Calculated properties

the filling of voids (a learned potential's choice of filling) run on Ga3Ca4 in P4/mmm, tetragonal, element: Li finished: number of Li atoms inserted per formula unit = 1
r²SCAN+rVV10 run on IrTeI in F-43m, cubic finished: ρ = 8.42 g/cm^3, decomposition energy ΔE_d (compound minus competing phases) = 53 meV per atom, E_coh = 4.07 eV/atom
r²SCAN+U run on Cs2MnCl5 in P4/mmm finished: volume per atom = 33.9 A^3/atom
hybrid DFT (HSE06) run on Na2ThTeO6 in P21 finished: calculated E_g^dir = 4.90 eV
PBEsol, fully quasi-harmonic run on Sn3Pb2NbCs2 in Cmcm, orthorhombic finished: fully quasi-harmonic average linear thermal expansivity at 300 K using the PBEsol functional = 24.3 ppm/°C
r²SCAN+U+rVV10 run on ReVBr6 in R3, rhombohedral finished: magnetic polarization J = 0.00 T, energy change from FM to the most stable non-FM ordering = -34 meV per magnetic atom
DFT-PBE run on iron(II) fluoride (FeF2) in Pbca, orthorhombic finished: calculated E_g^dir = 0.47 eV
r²SCAN+U+rVV10 run on Mn2MgTeCl4 in P-3m1, trigonal finished: formation enthalpy = -1.50 eV/atom